DFT results

AlOs (space group No. 221), migration of the C interstitial | PBEsol on rescaled r²SCAN geometries (remark: not checked against measurements) | migration barrier for 3D diffusion without ZPE correction 1.78 eV | Em for 3D diffusion (incl. r2SCAN ZPE) 1.76 eV